LaPd4P2 (space group P4_2/mnm), Pd_i⁰ center, 28-atom cell, from the pure elements by DFT (r2SCAN) → defect formation enthalpy ΔHf 2.2 eV
brownmillerite dicalcium aluminate by hybrid DFT (HSE06) → calculated largest gap near EF 5.325 eV, calculated electronic gap between occupied and empty levels 5.325 eV
Zr3Ni2Si4(010) slab (space group C2/m), 7.8 Å film by DFT (PBEsol) → E_vac − EF 4.4 eV
Sc2CrH6 (space group Fm-3m), Mn_Cr center, 1 in 4 by DFT (r2SCAN) → ΔE_sub -0.3 eV